PbCu<sub>2</sub>SiS<sub>4</sub> (P3<sub>1</sub>21, #152) | hybrid DFT (HSE06) | ΔH<sub>f</sub> -0.59 eV atom⁻¹
NaGaGeSe4 (I-4) | r²SCAN+rVV10 | net magnetic moment μ 0.00 μB/atom
LiCuSb (F-43m, #216) | DFT-PBEsol | electron-phonon resistivity at 300 K along the direction of highest conductivity 7.71 μΩ-cm | ρ<sub>max</sub>/ρ<sub>min</sub> over crystal directions 1.00 | ρ<sub>ph</sub>(77 K) from Ziman's resistivity formula 1.21 μΩ-cm | temperature coefficient of resistivity (TCR) due to electron-phonon scattering at 300 K 0.368 % per K | Drude transport lifetime τ<sub>tr</sub> at T = 300 K 14.1 fs | PBEsol plasma energy 6.71 eV
SnGe<sub>3</sub>O<sub>8</sub> (Immm, #71) | r²SCAN, averaged at 300 K, over all directions | average hole effective mass 1.46 m0